With HISS, we obtain for a clinopyroxene NaScGe2O6(001) slab (5.3 Å thin film) (remark: doubtful: it includes the strain energy of another functional's geometry) a specific surface energy of 1.30 J/m². Calculations on the (10-10) surface of β-SrCN2 (R-3m) (5.7 Å film) with PET-MAD-S 1.6 (machine-learned potential) yield a specific surface energy of 1.19 J/m². With SCAN+rVV10, we obtain for the (100) surface of In2GaTe3 (I4/mmm) (8.6 Å film) (remark: doubtful: it includes the strain energy of another functional's geometry) a specific surface energy of 0.31 J/m². Calculations on a Zr3NbBi(001) slab (C2/m, #12) (11.0 Å thin film) with DFT-PBEsol yield a specific surface energy of 0.81 J/m². With PET-MAD-S 1.6+D3(BJ) (machine-learned potential), we obtain for a Rb3AuI2(100) slab (I4/mmm, #139) (7.6 Å thin film) a specific surface energy of 0.27 J/m². Calculations on a Zr3FeAl3Si2(10-10) slab (P-62m, #189) (5.7 Å thin film) with PET-OMat-S (machine-learned potential) yield a specific surface energy of 1.56 J/m². With DFT-PBEsol, we obtain for the (100) surface of CaO2 (Pna21) (10.5 Å film) a specific surface energy of 1.18 J/m². With DFT-r2SCAN, we obtain for a Hf2NiC(001) slab (Cmcm, #63) (10.1 Å thin film) a specific surface energy of 2.65 J/m². With BEEF-vdW, we obtain for a Fe2CoNi4(110) slab (I4/mmm, #139) (8.7 Å thin film) (remark: doubtful: it includes the strain energy of another functional's geometry) a specific surface energy of 2.26 J/m². With DFT-HSE06, we obtain for a CrIr5(010) slab (Cmmm, #65) (5.7 Å thin film) (remark: doubtful: it includes the strain energy of another functional's geometry) a specific surface energy of 3.15 J/m². With EAM (force field), we obtain for a D019 MoCo3(0001) slab (4.0 Å thin film) a specific surface energy of 1.76 J/m². Calculations on a La6Co2Ni(10-10) slab (P-31m, #162) (11.9 Å thin film) with AM05 (remark: doubtful: it includes the strain energy of another functional's geometry) yield a specific surface energy of 1.14 J/m². With DFT-PBEsol, we obtain for a MgCd2Zn2Se5(11-20) slab (R3m, #160) (6.2 Å thin film) a specific surface energy of 0.40 J/m². With DFT-HSE06, we obtain for a BaPd2Au(11-20) slab (R-3m, #166) (4.6 Å thin film) (remark: doubtful: it includes the strain energy of another functional's geometry) a specific surface energy of 0.85 J/m². Calculations on a Ta3MoGa2C2(11-20) slab (P3m1, #156) (6.2 Å thin film) with PET-MAD-S 1.6 (machine-learned potential) yield a specific surface energy of 2.66 J/m². Calculations on a Fe5CoPt4(110) slab (Pmmm, #47) (4.3 Å thin film) with EAM (force field) yield a specific surface energy of 2.31 J/m².